First-principles data

[MACE-MPA-0 (machine-learned potential)] Ge1 Sb2 Se2 Te2 (R-3m, #166): shear modulus (Hill average) = 11.35 GPa, Young's modulus (Hill average) = 31.36 GPa, elastic constant C11 = 64.03 GPa, elastic constant C12 = 30.62 GPa, elastic constant C13 = 37.97 GPa, elastic constant C33 = 56.13 GPa
[PET-OMat-S (machine-learned potential)] Co6 Li1 Ni2 Zr6 (Immm, #71): shear modulus (Hill average) = 31.13 GPa, Young's modulus (Hill average) = 86.65 GPa, highest zone-centre vibration of the computed cell = 517.7 cm⁻¹, energy of mixing from Zr2Co2Li and Zr2Co2Ni in the Immm structure = 2.003 meV/atom, Poisson's ratio (Hill average) = 0.392, longitudinal speed of sound in a polycrystal = 4.859 km/s
[PET-OMAD-S (machine-learned potential)] Ag1 Sr2 (Pnma, #62): shear modulus (Hill average) = 8.47 GPa, Young's modulus (Hill average) = 22.14 GPa, Poisson's ratio (Hill average) = 0.307, longitudinal speed of sound in a polycrystal = 2.661 km/s, transverse speed of sound in a polycrystal = 1.405 km/s, elastic Debye temperature = 140.9 K
[EAM (force field)] Co3 Cu6 Ni1 (C2, #5): shear modulus (Hill average) = 59.90 GPa, Young's modulus (Hill average) = 155.9 GPa, highest zone-centre vibration of the computed cell = 297.5 cm⁻¹, energy of mixing from Co2Cu3 and Ni2Cu3 in the Immm structure = 0.172 meV/atom, Poisson's ratio (Hill average) = 0.302, longitudinal speed of sound in a polycrystal = 4.872 km/s
[GAM] chalcopyrite CdSnSb2: shear modulus (Hill average) = 16.88 GPa, Young's modulus (Hill average) = 42.70 GPa, elastic constant C11 = 45.70 GPa, elastic constant C12 = 22.29 GPa, elastic constant C13 = 22.81 GPa, elastic constant C33 = 45.32 GPa
[LDA] antiperovskite Sr3SnO (Pm-3m, #221): shear modulus (Hill average) = 43.62 GPa, Young's modulus (Hill average) = 104.0 GPa, elastic constant C11 = 112.3 GPa, elastic constant C12 = 28.35 GPa, elastic constant C44 = 44.75 GPa, Poisson's ratio (Hill average) = 0.192
[PET-OMat-S (machine-learned potential)] Mo1 Nb2 Ta1 W2 (Cmmm, #65): shear modulus (Hill average) = 62.66 GPa, Young's modulus (Hill average) = 172.1 GPa, Poisson's ratio (Hill average) = 0.373, longitudinal speed of sound in a polycrystal = 4.788 km/s, transverse speed of sound in a polycrystal = 2.155 km/s, elastic Debye temperature = 281.2 K
[PET-OMAD-S+D3(BJ) (machine-learned potential)] Sc2BiSbTe6 (Cm): shear modulus (Hill average) = 25.21 GPa, Young's modulus (Hill average) = 63.47 GPa, Poisson's ratio (Hill average) = 0.259
[PET-OMat-S (machine-learned potential)] Hf5ZrFe8In2 (C2/m): shear modulus (Hill average) = 83.33 GPa, Young's modulus (Hill average) = 212.7 GPa, highest zone-centre vibration of the computed cell = 245.4 cm⁻¹, energy of mixing from Hf3Fe4In and Zr3Fe4In in the R-3m structure = 5.932 meV/atom, Poisson's ratio (Hill average) = 0.277, longitudinal speed of sound in a polycrystal = 4.886 km/s
[MACE-MPA-0 (machine-learned potential)] Al3 Co4 Ga1 Hg4 Rh4 (P-43m, #215): shear modulus (Hill average) = 34.53 GPa, Young's modulus (Hill average) = 96.89 GPa, highest zone-centre vibration of the computed cell = 243.0 cm⁻¹, energy of mixing from RhCoHgAl and RhCoHgGa in the F-43m structure = 0.812 meV/atom, Poisson's ratio (Hill average) = 0.403, longitudinal speed of sound in a polycrystal = 4.375 km/s
[MACE-MPA-0 (machine-learned potential)] O1 Si3 Ti5 (P6_3/mcm, #193): shear modulus (Hill average) = 86.90 GPa, Young's modulus (Hill average) = 223.3 GPa, elastic constant C11 = 329.6 GPa, elastic constant C12 = 125.0 GPa, elastic constant C13 = 102.2 GPa, elastic constant C33 = 255.2 GPa
[PET-MAD-S 1.6 (machine-learned potential)] C2 Ga2 Mo1 Ta3 (P3m1, #156): shear modulus (Hill average) = 86.16 GPa, Young's modulus (Hill average) = 221.7 GPa, elastic constant C11 = 261.0 GPa, elastic constant C12 = 119.1 GPa, elastic constant C13 = 128.6 GPa, elastic constant C33 = 284.6 GPa
[PET-OMat-S (machine-learned potential)] ordered Si0.25Ge0.75C (Amm2, #38): shear modulus (Hill average) = 125.7 GPa, Young's modulus (Hill average) = 299.8 GPa, energy of mixing from SiC and GeC in the P42/mnm structure = 10.43 meV/atom, Poisson's ratio (Hill average) = 0.192, Vickers hardness (empirical estimate) = 18.98 GPa, longitudinal speed of sound in a polycrystal = 8.159 km/s
[SevenNet-0 (machine-learned potential)] C2 N5 Nb6 Ta1 (P-6m2, #187): shear modulus (Hill average) = 133.9 GPa, Young's modulus (Hill average) = 347.2 GPa, elastic constant C11 = 430.2 GPa, elastic constant C12 = 167.4 GPa, elastic constant C13 = 180.6 GPa, elastic constant C33 = 699.1 GPa
[PBEsol] Co1 Cu4 S7 Sn2 (C2, #5) (remark: not the ground state): shear modulus (Hill average) = 29.31 GPa, Young's modulus (Hill average) = 78.51 GPa, highest zone-centre vibration of the computed cell = 341.8 cm⁻¹, largest spin moment on one atom = 1.902 μB, Poisson's ratio (Hill average) = 0.339, longitudinal speed of sound in a polycrystal = 4.995 km/s
[PET-OMAD-S+D3(BJ) (machine-learned potential)] Al2 As1 In3 Sb4 (C2, #5): shear modulus (Hill average) = 22.79 GPa, Young's modulus (Hill average) = 59.66 GPa, Poisson's ratio (Hill average) = 0.309, Vickers hardness (empirical estimate) = 3.441 GPa, longitudinal speed of sound in a polycrystal = 3.923 km/s, transverse speed of sound in a polycrystal = 2.062 km/s
[PET-OMat-S (machine-learned potential)] Ag2 Hg1 I2 Se1 (Cmc2_1, #36): shear modulus (Hill average) = 5.45 GPa, Young's modulus (Hill average) = 14.72 GPa, highest zone-centre vibration of the computed cell = 220.8 cm⁻¹, Poisson's ratio (Hill average) = 0.351, longitudinal speed of sound in a polycrystal = 1.992 km/s, transverse speed of sound in a polycrystal = 0.953 km/s
[PET-OMat-S (machine-learned potential)] Fe1 H6 Mg1 Rb2 (P-3m1, #164): shear modulus (Hill average) = 12.38 GPa, Young's modulus (Hill average) = 31.12 GPa, elastic constant C11 = 35.18 GPa, elastic constant C12 = 13.87 GPa, elastic constant C13 = -1.18 GPa, elastic constant C33 = 112.1 GPa
[PBEsol] Al5 As1 P3 Sb1 (R3m, #160): shear modulus (Hill average) = 39.66 GPa, Young's modulus (Hill average) = 101.1 GPa, elastic constant C11 = 134.5 GPa, elastic constant C12 = 47.34 GPa, elastic constant C13 = 40.09 GPa, elastic constant C33 = 147.4 GPa
[PET-OMat-S (machine-learned potential)] Ir1 Ti2 Zr1 (Ama2, #40) (remark: doubtful: the cell is unstable against strain in DFT): shear modulus (Hill average) = 28.78 GPa, Young's modulus (Hill average) = 81.30 GPa, Poisson's ratio (Hill average) = 0.412, longitudinal speed of sound in a polycrystal = 4.589 km/s, transverse speed of sound in a polycrystal = 1.772 km/s, elastic Debye temperature = 231.9 K
[MACE-MPA-0 (machine-learned potential)] Cl4 Cs2 I2 Ir1 (I4/mmm, #139) (remark: doubtful: it relaxed to a cell whose proportions differ from the given one's by over 8%): shear modulus (Hill average) = 4.74 GPa, Young's modulus (Hill average) = 12.14 GPa, elastic constant C11 = 18.85 GPa, elastic constant C12 = 6.37 GPa, elastic constant C13 = 5.49 GPa, elastic constant C33 = 12.47 GPa
[PBEsol] Bi1 Li1 Sn3 Te5 (R3m, #160): shear modulus (Hill average) = 21.23 GPa, Young's modulus (Hill average) = 53.72 GPa, elastic constant C11 = 70.77 GPa, elastic constant C12 = 22.48 GPa, elastic constant C13 = 26.49 GPa
[rev-vdW-DF2] Se5S3 (P1): shear modulus (Hill average) = 8.75 GPa, Young's modulus (Hill average) = 21.95 GPa, highest zone-centre vibration of the computed cell = 386.6 cm⁻¹, energy of mixing from Se and S in the C2/c structure = 25.01 meV/atom, Poisson's ratio (Hill average) = 0.254
[MACE-MPA-0 (machine-learned potential)] Hf1 Se1 Ti2 (Cmcm, #63): shear modulus (Hill average) = 55.20 GPa, Young's modulus (Hill average) = 147.4 GPa, Poisson's ratio (Hill average) = 0.335, longitudinal speed of sound in a polycrystal = 5.183 km/s, transverse speed of sound in a polycrystal = 2.580 km/s, elastic Debye temperature = 330.9 K